Compound & Space group & Case & experimental value & Functional & Remark & Result \\
\hline
NiCoIn & P63/mmc & on the lattice of NiAuIn & - & GGA-PBEsol & - & near-Fermi-level density of states (DOS, window half-width ≈ 0.2 eV) 1.601 states/eV per atom; degree of spin polarisation around E$_{F}$ -65.06 %; largest on-site spin moment 1.419 μB \\
fcc iron & Fm$\bar{3}$m & - & ordered moment = 0.7 μB (fcc, for Fe, metastable fcc phase) & GGA-PBEsol & not the ground state & near-Fermi-level density of states (DOS, window half-width ≈ 0.2 eV) 1.637 states/eV per atom; mean Fermi velocity ⟨v$_{F}$⟩ 3.778 10⁵ m/s; degree of spin polarisation around E$_{F}$ -8.26 %; largest on-site spin moment 0.415 μB \\
ZnCd5Te6 & P31m & -2% biaxial strain in the (0001) plane & - & r²SCAN & - & out-of-plane strain normal to (0001) 1.522 % \\
RuNiPt$_{2}$ & P4/mmm & - & - & PET-OMat-S (machine-learned potential) & - & bulk elastic modulus 239 GPa \\
GaAlS$_{3}$ & R$\bar{3}$ & - & - & DFT-LDA & - & lowest Γ-point phonon frequency excluding acoustic modes (imaginary reported as negative) 86.67 cm-1 \\
InGaAlP$_{3}$ & Imm2 & - & - & GGA-PBEsol & - & directional harmonic mean hole mass ⟨1/m$_{h}$*⟩⁻¹ 0.217 m_0 \\
antifluorite diiridium phosphide & - & - & - & MACE-MPA-0 (machine-learned potential) & - & lowest Γ-point phonon frequency excluding acoustic modes (imaginary reported as negative) 183.9 cm-1 \\
TiNiSi$_{2}$ & P4/mmm & - & - & MACE-MPA-0 (machine-learned potential) & - & atomic volume 12.5 Å3/atom \\